GdRuGa3 (No. 221); r2SCAN meta-GGA; slope of ln(magnetic moment) vs. ln(volume) 0.07; bulk modulus B 118 GPa
FeRuRh2Ir4 (No. 123); r2SCAN meta-GGA; slope of ln(magnetic moment) vs. ln(volume) 0.99; bulk modulus B 310 GPa
Sr2FeCuSn4 (No. 38); r2SCAN meta-GGA; slope of ln(magnetic moment) vs. ln(volume) 0.62; bulk modulus B 51.6 GPa
MnRhSn4 (I422); r2SCAN meta-GGA; slope of ln(magnetic moment) vs. ln(volume) 0.87; bulk modulus B 84.9 GPa